Computed values

Crystal & System & Functional & Remark & Quadrupole coupling C_Q of ¹⁷O [MHz] \\
\hline
a-GaZnO (Ga:Zn = 2:1) & O atom (bonded to 2 Ga and 1 Zn at 1.85 to 2.00 Å), defect-free, melt-quenched sample 3 & HSE06 on r²SCAN geometries & such values missed their lab check; a learned potential made the glass & 5.37 \\
amorphous In-Ga-Zn oxide (In:Ga:Zn = 1:4:1) & O atom (bonded to 1 In and 2 Ga at 1.84 to 2.08 Å) (the lower in coupling of 2 such), defect-free, quenched sample 6 & HSE06 on r²SCAN geometries & such values missed their lab check; a learned potential made the glass & 5.86 \\